DFT results

Gd3InO6 (space group R-3) by r²SCAN (on a learned potential's structures, which DFT didn't relax again where its forces were small, with any size correction from that potential's own relaxations) (remark: here with no correction for the supercell's size) => O vacancy migration barrier along the lowest-energy path 0.76 eV
Sr4PtO6 (space group R-3c) by r²SCAN (on a learned potential's structures, which DFT didn't relax again where its forces were small, with any size correction from that potential's own relaxations) => O vacancy migration barrier along the lowest-energy path 0.87 eV
baddeleyite (ZrO2) by r²SCAN+U (on a learned potential's structures, which DFT didn't relax again where its forces were small, with any size correction from that potential's own relaxations) (remark: here with no correction for the supercell's size) => O vacancy migration barrier along the lowest-energy path 0.75 eV
MoBiO4 (space group Cmcm) by r²SCAN (on a learned potential's structures, which DFT didn't relax again where its forces were small, with any size correction from that potential's own relaxations) => O vacancy migration barrier along the lowest-energy path 0.81 eV
Ir3Ba2O8 (space group C2/m) by r²SCAN (on a learned potential's structures, which DFT didn't relax again where its forces were small, with any size correction from that potential's own relaxations) => O vacancy migration barrier along the lowest-energy path 1.90 eV
Al2GeO5 (space group Cmcm), ion: O, by: vacancy, directions: 1 by r²SCAN (on a learned potential's structures, which DFT didn't relax again where its forces were small, with any size correction from that potential's own relaxations) => O vacancy migration barrier along the lowest-energy path 0.457 eV
Sr3Zr2O7 (space group Ccce) by r²SCAN (on a learned potential's structures, which DFT didn't relax again where its forces were small, with any size correction from that potential's own relaxations) => O vacancy migration barrier along the lowest-energy path 0.64 eV
Ga2Al4O9 (space group P-3c1), ion: O, by: vacancy, directions: 1 by r²SCAN (on a learned potential's structures, which DFT didn't relax again where its forces were small, with any size correction from that potential's own relaxations) => O vacancy migration barrier along the lowest-energy path 1.48 eV
lead-tin yellow type I (SnPb2O4) (space group P4_2/mbc) by r²SCAN (on a learned potential's structures, which DFT didn't relax again where its forces were small, with any size correction from that potential's own relaxations) => O vacancy migration barrier along the lowest-energy path 0.61 eV
orthorhombic perovskite MoSrO3 (space group Imma), ion: O, by: vacancy, directions: 1 by r²SCAN (on a learned potential's structures, which DFT didn't relax again where its forces were small, with any size correction from that potential's own relaxations) => O vacancy migration barrier along the lowest-energy path 1.63 eV
Ta4Mn2Zn3O16 (space group P1) by r²SCAN (on a learned potential's structures, which DFT didn't relax again where its forces were small, with any size correction from that potential's own relaxations) (remark: here with no correction for the supercell's size) => O vacancy migration barrier along the lowest-energy path 1.39 eV
inverse trirutile WCr2O6 (space group P4_2/mnm) by r²SCAN+U (on a learned potential's structures, which DFT didn't relax again where its forces were small, with any size correction from that potential's own relaxations) => O vacancy migration barrier along the lowest-energy path 1.81 eV